{"formula": "HfTaNb2N4", "sg": "P2/m", "case": "under 5 GPa pressure", "xc": "PBEsol", "calculated VBM–CBM gap [eV]": 0.00}
{"formula": "ordered Hg0.5Zn0.5S", "sg": "P3m1", "case": "uniaxially strained by +3% along [11-20], zero transverse strain", "xc": "PBE+D3", "calculated VBM–CBM gap [eV]": 0.38}
{"formula": "InSn", "sg": "C2/m", "xc": "revTPSS", "ΔE_f [eV/atom]": -0.06}
{"formula": "ordered Hf0.25Zr0.75Se2", "sg": "P-43m", "case": "under 1 GPa pressure", "xc": "PBEsol", "calculated E_g^dir [eV]": 0.410}
{"formula": "WTiO4", "sg": "Cmmm", "case": "+2% (010) biaxial strain", "xc": "PBE", "near-Fermi-level density of states (DOS, window half-width ≈ 0.2 eV) [states/eV per atom]": 0.668}
{"formula": "NbSn3S6Se2", "sg": "Cm", "xc": "PBEsol", "D_calc [g/cm^3]": 4.679, "avg. NN distance r_NN [angstrom]": 2.515, "lattice parameter a [angstrom]": 12.64, "length of lattice vector b [angstrom]": 7.506, "c [angstrom]": 7.293, "cell angle beta (conventional cell) [°]": 124.9}
{"formula": "ordered W0.875Mo0.125", "sg": "C2/m", "xc": "PBE", "ΔE_f [eV/atom]": 0.00}
{"formula": "AlIn5N6", "sg": "P31m", "xc": "RPBE", "remark": "doubtful: it includes the strain energy of another functional's geometry", "ΔE_f [eV/atom]": 0.02}
{"formula": "A15 Mo3Ga", "case": "+0.75% (001) biaxial strain", "xc": "PW91", "near-Fermi-level density of states (DOS, window half-width ≈ 0.2 eV) [states/eV per atom]": 0.467}
{"formula": "LiBiO2", "sg": "R-3m", "xc": "SevenNet-l3i5 (machine-learned potential)", "elastic modulus C44 [GPa]": 19.82, "Poisson's ratio (Voigt–Reuss–Hill average)": 0.391, "aggregate compressional wave velocity V_P [km s⁻¹]": 3.624, "S-wave velocity of the polycrystalline material [km s⁻¹]": 1.533, "elastic-constant Debye temperature T_D [K]": 215.3}
{"formula": "RuPtPdNi", "sg": "Pmmm", "case": "in the FePtPdNi lattice", "xc": "RPBE", "magnetic moment [μB/atom]": 0.00}
{"formula": "titanium disulphide", "sg": "P-3m1", "case": "+2.4% strain applied along the [1-100] axis", "xc": "PBE+D3(BJ)", "average lateral strain [%]": -0.411}